Computed values

4H-SiC grown at T = 1400 °C with anion share 1 and doped with Al to 10^17.7 cm^-3 was studied in VASP (PBEsol with hybrid band edges), where its log10 of the hole concentration in cm⁻³ equals 15.69, its log₁₀ of the charge carried by compensating defects in e per cm³ equals 12.42 and its supersaturation (μ − μ<sub>sat</sub>) equals -0.822 eV.